HSE06 predicts that an N vacancy with added 2 H near the interface of Al2O3 on GaN(0001) (1.5 Å into the GaN from interface 1, the Ga face, (0001), of GaN against Al2O3) (remark: one site in one model; this method missed its lab check) has a +1/-1 CTL relative to the GaN VBM of 2.89 eV.